Calculated properties

Compound & Space group & Method & Formation energy [eV atom⁻¹] \\
\hline
NbNp$_{2}$Na$_{3}$N$_{6}$ & P$\bar{1}$, No. 2 & r2SCAN & -1.07 \\